- substitutional P on Al sites at the Σ5 (310)[001] STGB in L1₂ Al₃Sc, 0.95 solutes per nm² of boundary: DFT-PBEsol (remark: not checked against measurements) segregation energy from the same sort of site in bulk Al3Sc (negative if bound) (most stable site) -1.00 eV